DFT results

r2SCAN ΔSCF predicts that a missing magnesium atom adjacent to substitutional boron on the magnesium site (v_Mg–B_Mg) in magnesia (charge -1, atom: O with 1 B at 1.46 Å and 4 Mg at 2.11 to 2.27 Å, 1.5 Å from the defect) (remark: such values missed their lab check) has an O 1s core-electron binding energy shift (ΔCEBE) relative to the pristine lattice of 1.24 eV, an initial-state component of the oxygen 1s XPS chemical shift, referenced to the defect-free host of 1.16 eV and a final-state contribution to the O 1s core-level shift relative to the perfect crystal of 0.08 eV.
rev-vdW-DF2 predicts that SiCl2SiCl3* dissociation into SiCl3* + SiCl2* on the silicon-terminated (210) surface of HfSi (b < c < a setting) (remark: the saddle is mainly another motion than the bond's breaking; further bonds break past the saddle) has a breaking Si–Si bond length in the transition state of 3.17 Å, a ν‡ (magnitude of the imaginary frequency, fixed slab) of 38 cm⁻¹, a q_Bader(ads) at the TS of -1.28 e and a ΔE_ZPE‡ for the forward reaction of -0.05 eV.
r2SCAN+rVV10 predicts that the band of the antisymmetric C-H stretch of CH3 bonded to C (mixed with the C-H stretch of CH2 bonded to C and N; 13 modes per cell) at the reacting site after the step O-H* + Hf(NEt2)4 → O-Hf(NEt2)3* + HNEt2 on low-cristobalite SiO2(101) (single-silanol coverage: 4.9 nm⁻²) (A_cell = 1.6 nm²) (remark: not checked against measurements; the product may have lower forms) has an IR intensity per cell with the field normal to the surface of 81 km/mol.
PBE0-D3(BJ)/SMD//B3LYP-D4 gives the aqueous cleavage of the Si-Ge bond of Si(GeH3)(SiH3)(OH)-GeH3 (a cluster model of SiGe) by HF2⁻ (3 further explicit waters, etchant at 1 mol/L, associative path) (remark: this method missed its lab check) a relative Gibbs energy of the pre-reactive complex (25 °C, separated reactants as zero) of 17.2 kJ/mol, a ΔG_TS1 vs. isolated reactants (Si–F bond making plus 2 H transfers, T = 25 °C) of 60.8 kJ/mol, a G_rel of the 1st intermediate (adduct, T = 25 °C, referenced to separated reactants) of 42.0 kJ/mol, a ΔG(IM2) relative to isolated reactants (bond cleaved, new group on central atom, T = 25 °C) of 49.3 kJ/mol and a G_rel of the product complex (25 °C, reference: infinitely separated reactants) of -47.7 kJ/mol.